With HISS, we obtain for Y3RhSi3 (#2) a DOS within ~0.4 eV of E_F of 0.411 states/eV per atom.